DFT results

r²SCAN-L run on Cd6SSe4Te (#8), neutral Te-on-Se antisite (Te_Se) (site 1 of 4), 36-atom cell, from the pure elements (remark: doubtful: it includes the strain energy of another functional's geometry) finished: formation enthalpy = 0.55 eV
DFT (PBEsol) run on Nb4InSiC2 (#187), neutral native Nb interstitial (Nb_i), 32-atom cell, from the pure elements finished: formation enthalpy = 1.66 eV
HSE06 hybrid DFT run on Rh2CuAl8 (#12), neutral vacancy on the Rh sublattice (V_Rh), 33-atom cell, from the pure elements (remark: doubtful: it includes the strain energy of another functional's geometry) finished: formation enthalpy = 4.24 eV
r2SCAN meta-GGA run on Y5Ru4Ga (#123), neutral vacancy on the Y sublattice (V_Y) (8-fold site), 40-atom cell, from the pure elements finished: formation enthalpy = 5.50 eV
r2SCAN meta-GGA run on Rh8Pd (#139), neutral Pd-on-Rh antisite (Pd_Rh) (next to 2 Pd and 10 Rh), 27-atom cell, Rh-rich finished: formation enthalpy = -0.05 eV
r²SCAN-L run on TaNb2Mo3 (Pmma), neutral Nb-on-Ta antisite, 24-atom cell, from the pure elements (remark: doubtful: it includes the strain energy of another functional's geometry) finished: formation enthalpy = 0.03 eV
vdW-DF-C09 run on Ti4InGeC2 (#187), neutral vacancy on the In sublattice (V_In), 32-atom cell, from the pure elements (remark: doubtful: it includes the strain energy of another functional's geometry) finished: formation enthalpy = 2.70 eV
DFT (PBEsol) run on Sc3Cu6Ga5 (#12), neutral Ga-on-Sc antisite (Ga_Sc) (17-fold site), 28-atom cell, from the pure elements finished: formation enthalpy = 2.34 eV
r2SCAN meta-GGA run on SnSi2Ge3 (#4), neutral Sn-on-Si antisite (Sn_Si) (site 2 of 2), 24-atom cell, from the pure elements finished: formation enthalpy = 0.23 eV
HSE06 hybrid DFT run on Sc2NO (#166), neutral vacancy on the O sublattice (V_O), 28-atom cell, from the pure elements (remark: doubtful: it includes the strain energy of another functional's geometry) finished: formation enthalpy = 6.17 eV
DFT (PBEsol) run on La5Ru3Al2 (#199), neutral vacancy on the La sublattice (V_La) (16-fold site), 40-atom cell, from the pure elements finished: formation enthalpy = 2.96 eV
MACE-MPA-0 (machine-learned potential) run on SnTaNbO6 (#8), neutral vacancy on the O sublattice (V_O) (site 4 of 6), 27-atom cell, from the pure elements finished: formation enthalpy = 4.62 eV
DFT (PBEsol) run on SrMg2Zn9 (#12), neutral interstitial He atom (He_i), 36-atom cell, from the pure elements finished: formation enthalpy = 1.78 eV
PET-OMAD-S (machine-learned potential) run on SnGe4S2Te3 (#8), neutral vacancy on the Te sublattice (V_Te) (site 2 of 3), 30-atom cell, from the pure elements finished: formation enthalpy = 1.38 eV
r²SCAN+SOC run on BaCaMgAu2 (I-4m2), neutral Au vacancy, 25-atom cell, from the pure elements (remark: doubtful: it includes the strain energy of another functional's geometry) finished: formation enthalpy = 1.80 eV
SCAN+rVV10 run on Y2CrAgC (#123), neutral vacancy on the Ag sublattice (V_Ag), 30-atom cell, from the pure elements (remark: doubtful: it includes the strain energy of another functional's geometry) finished: formation enthalpy = 1.78 eV
r2SCAN meta-GGA run on Al6N4PSb (Cm), neutral N vacancy (site 3 of 4), 24-atom cell, from the pure elements finished: formation enthalpy = 2.88 eV
PBEsol+D3(BJ) run on CsH (P63/mmc), neutral H vacancy, 36-atom cell, Cs-rich finished: formation enthalpy = 0.40 eV
r2SCAN meta-GGA run on Ta3VCr7Al (#156), neutral vacancy on the Cr sublattice (v_Cr) (site 1 of 3), 36-atom cell, from the pure elements finished: formation enthalpy = 2.71 eV
DFT (PBEsol) run on BaFeP (#129), neutral vacancy on the Ba sublattice (V_Ba), 24-atom cell, from the pure elements finished: formation enthalpy = 2.18 eV
DFT (PBEsol) run on ZrNbAl4 (#216), neutral vacancy on the Al sublattice (V_Al), 24-atom cell, from the pure elements finished: formation enthalpy = 0.88 eV
r2SCAN meta-GGA run on CuMnTe2 (#115), neutral native Cu interstitial (Cu_i), 32-atom cell, from the pure elements finished: formation enthalpy = -0.07 eV
DFT (PBEsol) run on PtCu6 (#139), neutral vacancy on the Pt sublattice (V_Pt), 35-atom cell, Pt-rich finished: formation enthalpy = 1.64 eV
PET-OMAD-S (machine-learned potential) run on La4GaSb (#15), neutral vacancy on the Ga sublattice (V_Ga), 24-atom cell, from the pure elements finished: formation enthalpy = 1.89 eV
r2SCAN meta-GGA run on HfZrS3Te (#164), neutral vacancy on the S sublattice (V_S) (site 2 of 3), 36-atom cell, from the pure elements (remark: doubtful: it includes the strain energy of another functional's geometry) finished: formation enthalpy = 4.27 eV
DFT (PBEsol) run on Si7C3 (#119), neutral vacancy on the Si sublattice (V_Si) (site 2 of 4), 50-atom cell, C-rich finished: formation enthalpy = -3.86 eV
vdW-DF-C09 run on Y6Ge2Se3S (#2), neutral vacancy on the Se sublattice (V_Se) (site 2 of 2), 36-atom cell, from the pure elements (remark: doubtful: it includes the strain energy of another functional's geometry) finished: formation enthalpy = 4.76 eV
PET-OMAD-S (machine-learned potential) run on Ti6PtAu (#200), neutral vacancy on the Ti sublattice (V_Ti), 32-atom cell, from the pure elements finished: formation enthalpy = 2.31 eV
SevenNet-0 (machine-learned potential) run on copper germanium telluride (#1), neutral vacancy on the Ge sublattice (V_Ge) (site 1 of 4), 24-atom cell, from the pure elements finished: formation enthalpy = 1.09 eV
optB88-vdW run on Sr4Zn3Si (#25), neutral interstitial H atom (H_i), 32-atom cell, from the pure elements (remark: doubtful: it includes the strain energy of another functional's geometry) finished: formation enthalpy = -0.79 eV
r2SCAN meta-GGA run on La2Pd4GeAs3 (P-4m2), neutral Pd vacancy (site 3 of 3), 30-atom cell, from the pure elements finished: formation enthalpy = 1.48 eV
HSE06 hybrid DFT run on PdCu5Zn6 (#65), neutral vacancy on the Zn sublattice (V_Zn) (next to 6 Cu, 2 Pd and 4 Zn), 36-atom cell, from the pure elements (remark: doubtful: it includes the strain energy of another functional's geometry) finished: formation enthalpy = 1.13 eV